formula & space group & system & method & remark & result \\
\hline
Ag2TiS3 & P31m & - & DD-r2SCANH with spin-orbit coupling & - & theoretical band gap 1.18 eV \\
Zn$_{2}$Mo$_{3}$O$_{8}$ & P6$_{3}$mc & temperature: 300 & Boltzmann equation in PET-MAD, on a structure that the potential relaxed and DFT didn't & - & directionally averaged lattice contribution to the thermal conductivity at 300 K (MLFF + BTE) 9.33 W/m-K; lattice thermal conductivity along the most conductive direction at 300 K from the Boltzmann transport equation with a machine-learned potential 10.87 W/m-K; κ$_{L}$ along the lowest-κ direction at 300 K (MLIP, BTE) 6.24 W/m-K; max-to-min anisotropy ratio of the phonon thermal conductivity at 300 K from BTE calculations with a machine-learned force field 1.74; directionally averaged lattice thermal conductivity κ$_{L}$ of the isotopically pure crystal at 300 K from the phonon BTE with an ML potential 9.55 W/m-K; average phonon linewidth-to-frequency ratio at 300 K from the Boltzmann transport equation with a machine-learned interatomic potential 1.43 % \\
TiMnCo$_{4}$Ge$_{2}$ & I4$_{1}$/amd & - & r²SCAN & - & formation energy from the elements -0.39 eV/atom \\
BeAlB & F-43m & temperature: 300, grain: 20 & r2SCAN+rVV10 & without scattering by electrons & LTC in the direction of easiest heat flow at 300 K from the phonon Boltzmann equation at the r2SCAN level 30.05 W/m-K; isotope-pure κ$_{ph}$ at T = 300 K, averaged over directions (BTE, r2SCAN) 30.52 W/m-K; a-axis lattice thermal conductivity at 300 K (r2SCAN, phonon BTE) 30.05 W/m-K; component of the lattice thermal conductivity tensor along b at 300 K (DFT-r2SCAN, BTE) 30.05 W/m-K; lattice thermal conductivity κ$_{L}$ in the c direction at 300 K from the phonon BTE with the r2SCAN functional 30.05 W/m-K \\
NiGaSi & F-43m & - & r²SCAN & - & volume 13.8 Å3/atom \\
BaMg$_{2}$Si$_{2}$O$_{7}$ & Cmcm & - & r2SCAN, quasi-harmonic to first order & - & mean linear thermal expansion coefficient at 300 K from r2SCAN -0.3 ppm/°C; average Grüneisen parameter at 300 K (r2SCAN) -0.03; constant-volume thermal pressure coefficient at 300 K from the r2SCAN functional -0.06 MPa/K; axial thermal expansivity along a at T = 300 K from r²SCAN 6.4 ppm/°C; α$_{b}$ (300 K, r2SCAN) -30.4 ppm/°C; r²SCAN linear thermal expansion coefficient α$_{c}$ at 300 K 23.2 ppm/°C \\
Pt16Sn15S17 & R3 & - & r²SCAN & - & volume 19.4 Å3/atom \\
scandium tribromide & R-3c & - & PBEsol & - & magnetic moment 0.00 Bohr magnetons per atom \\
fluorite-type copper dialuminide(110) & - & - & PBEsol & - & surface formation energy 1.45 J m⁻² \\
ordered Ge$_{0.5}$Si$_{0.5}$O$_{2}$ & I-4 & temperature: 300 & Boltzmann equation in PET-MAD, on a structure that the potential relaxed and DFT didn't & - & directionally averaged lattice contribution to the thermal conductivity at 300 K (MLFF + BTE) 14.04 W/m-K; lattice thermal conductivity along the most conductive direction at 300 K from the Boltzmann transport equation with a machine-learned potential 15.64 W/m-K; κ$_{L}$ along the lowest-κ direction at 300 K (MLIP, BTE) 10.84 W/m-K; max-to-min anisotropy ratio of the phonon thermal conductivity at 300 K from BTE calculations with a machine-learned force field 1.44; directionally averaged lattice thermal conductivity κ$_{L}$ of the isotopically pure crystal at 300 K from the phonon BTE with an ML potential 14.19 W/m-K; average phonon linewidth-to-frequency ratio at 300 K from the Boltzmann transport equation with a machine-learned interatomic potential 1.70 % \\
BeMn(BO$_{3}$)$_{2}$ & R-3 & - & r2SCAN+U & - & shear modulus G 107 GPa; elastic modulus 272 GPa \\
Ti$_{3}$Ta$_{3}$N$_{7}$ & R3 & wavelength: 633, thickness: 10 & PBEsol & - & spectrally averaged (400–700 nm) volume-normalised absorption of a small nanosphere in water 31.0 μm² per μm³; spectrally averaged (700–1350 nm) volume-normalised absorption of a small nanosphere in water 3.1 μm² per μm³; avg. imaginary dielectric constant from band-to-band transitions (800–2500 nm) 68.0 \\
MgHgSn$_{2}$P$_{4}$ & I-42m & - & r2SCAN+rVV10 & - & crystal density 4.90 g cm⁻³; formation energy with respect to competing phases 62 meV/atom; cohesive energy per atom 3.15 eV/atom \\
PdHgTl2 & P42/mnm & - & r²SCAN & - & volume 25.2 Å3/atom \\
Ag$_{2}$InAlTe$_{4}$ & I-4 & - & HSE06 & - & theoretical smallest valence-to-conduction band separation at the same k-point 1.47 eV \\
sodium rhenate(VII) & Cmcm & - & r2SCANh, of the electrons alone, at long wavelengths & - & birefringence Δn 0.009; real part of the refractive index 1.562 \\